a ZrMnP(0 1 0) slab [Pnma] (5.4 Å slab) was studied in HSE12 (remark: doubtful), where its work function equals 3.8 eV.
an Y3PtAl3Ge2(10-10) slab [P-62m] (12.0 Å slab) was studied in r2SCAN, where its density of states within about 0.2 eV of the Fermi level equals 0.215 states/eV per atom.
Mg2AgGaS4 [I-42m] was studied in HSE06, where its calculated widest gap near the Fermi level equals 3.307 eV and its calculated gap between filled and empty levels equals 3.307 eV.
a Cs2MgCl4(0 0 1) slab [I4/mmm] (8.4 Å slab) was studied in rev-vdW-DF2, where its ionization potential equals 5.8 eV.
Within PBEsol, Ga2SeS4 [I4/m] (remark: doubtful: the cell and its end members may not have kept one structure) is found to have an energy of mixing from Ga2Se5 and Ga2S5 in the I4/m structure of -62.68 meV/atom.
Within LDA, VAgGa [P4/nmm] is found to have a density of states within about 0.4 eV of the Fermi level of 0.513 states/eV per atom.
Within HSE06, a (001)-cut slab of ZrMnGe (film thickness ~14 Å, plane indexed on the ordered lattice, Hf replacing the outermost Zr atoms) is found to have a calculated band gap of 0.0 eV.
A neutral ruthenium vacancy (V_{Ru}) (site 1 of 2) in Nb5Ru3 [P4/mmm] (32-atom host supercell) was studied in r²SCAN+rVV10, where its density of states within about 0.4 eV of the Fermi level equals 1.052 states/eV per atom.
A substitutional manganese impurity at the nickel site (Mn_{Ni}) in Ti2NiAu [P4mm] (1 out of 8) was studied in PBEsol, where its substitution energy equals 1.1 eV.
a Ca5Ag(1 0 0) slab [C2/m] (12.1 Å slab) was studied in r2SCAN, where its mean distance to the nearest neighbour equals 3.288 Å, its distance between the film's outermost nuclei equals 9.991 Å and its shortest distance between two atoms equals 3.076 Å.
Within HSE06, La6Rh2CoPt [R3] is found to have a density of states within about 0.4 eV of the Fermi level of 0.579 states/eV per atom.
Experiment gives Lu2O3 (Ia-3) an electron affinity of 2 eV. a Lu2O3(0001) slab [R-3c] (4.9 Å slab) was studied in PBEsol, where its electron affinity equals 1.5 eV.
Within HSE06, a neutral oxygen self-interstitial (O_{i}) in Mg3Zn4O7 [C2] (relative to the pure elements, supercell of 28 atoms) (remark: doubtful: it includes the strain energy of another functional's geometry) is found to have a defect formation energy of 1.8 eV.
Within TASK, the (100) surface of YBO2Se [Cmc21] (8.4 Å film) is found to have an electron affinity of 1.3 eV.
a Co2Ni3Al2(1 1 0) slab [C2/m] (9.8 Å slab) was studied in HSE06, where its calculated band gap equals 0.0 eV.
Within r2SCAN, LaPb [I41/amd] is found to have a density of states within about 0.2 eV of the Fermi level of 0.644 states/eV per atom and a mean Fermi velocity of 5.037 10⁵ m/s.